Computed values

Task: estimate the HISS result for monoclinic PbMgSSe (space group #10).
Answer: calculated widest gap near the Fermi level 1.425 eV and calculated gap between filled and empty levels 1.425 eV

Task: estimate the DFT (PBEsol) result for CoCrP2 (space group P21/m).
Answer: shortest distance between two atoms 2.228 Å

Task: estimate the r²SCAN+SOC result for the (110) surface of MgPd5Al4 (space group P4/mmm) (8.6 Å film).
Answer: work function 4.62 eV

Q: What does r2SCAN meta-GGA give for Ga substituting for Si in La5Si2Sb (space group Fmmm) (1 in 8)?
A: The density of states within about 0.4 eV of the Fermi level is 1.078 states/eV per atom.

Q: What does DFT-LDA give for a (10-10)-oriented surface of hexagonal Zr₆CuAs₂ (zirconium copper arsenide) (space group #189) (6.4 Å thick layer)?
A: The work function is 3.89 eV.

Task: estimate the r2SCAN meta-GGA result for Ti5AlPb2 (space group I4/mcm).
Answer: density of states within about 0.4 eV of the Fermi level 1.040 states/eV per atom

Q: What does PET-OMat-S (machine-learned potential) give for monoclinic V₃TiC₂AsP (space group #8)?
A: The shear modulus (Hill average) is 116.3 GPa, the Young's modulus (Hill average) is 290.6 GPa, the highest zone-centre vibration of the computed cell is 636.0 cm⁻¹, the energy of mixing from TiV3C2P2 and TiV3C2As2 in the P3m1 structure is 7.538 meV/atom, the Poisson's ratio (Hill average) is 0.249 and the longitudinal speed of sound in a polycrystal is 7.766 km/s.

Q: What does r²SCAN+D3(BJ) give for I substituting for Te (site 2 of 3) in HfZrSeTe3 (space group Cm) (1 in 18)?
A: The substitution energy is -0.35 eV.